compound, case, theory, remark, result
the gas-phase reaction Ru(EtCp)Et(CO)2 → Ru(EtCp)Et(CO) + CO, -, a collision-limit estimate on ωB97M-V//PBE0-D3(BJ), not checked against measurements, log10 of the upper limit to the high-pressure-limit rate constant (s⁻¹) at 200 °C 3.2; log10 of the upper limit to the high-pressure-limit rate constant (s⁻¹) at 300 °C 5.8; log10 of the upper limit to the high-pressure-limit rate constant (s⁻¹) at 400 °C 7.6
body-centered cubic Nb, Ga_Nb defect, RPBE, the same calculation in PBEsol missed its lab check, "defect relaxation volume -2.9 Å³; biaxial strain coefficient of the formation energy, (110) plane, tensile strain positive 15 meV/%; ∂E_form/∂ε for [100] uniaxial loading with free lateral relaxation, tensile strain positive 9 meV/%"
CH3CH(CH3)NCHCNC(CH2)CH3(ads) → CH3CH(CH2)NCHCNC(CH2)CH3(ads) + H(ads) on Ni-terminated δ-Ni2Si(100) (axes b < a < c), -, rev-vdW-DF2, not checked against measurements, reaction energy at infinite separation of the adsorbed species 0.44 eV
"polar orthorhombic (Pca21) ZrO2 with Al on 6.25% of the cation sites, compensating vacancies on 1.56% of the O sites and uncompensated vacancies on 1.56% of the O sites", "stress-free, one quasi-random Zr30Al2O62 cell, single domain, axis 1 the long one and 3 along the polarization as counted from fluorite", HSE06, not checked against measurements, "d33,f (clamped film, along c) -3.07 pm/V"